RPBE gives Ag substituting for Al at the Σ5 (310)[001] symmetric tilt grain boundary in RhAl with the CsCl structure (solute coverage of one atom per 0.84 nm²) (remark: not checked against measurements) a segregation energy from a substitutional site in bulk RhAl (negative if bound) (most stable site) of -0.55 eV.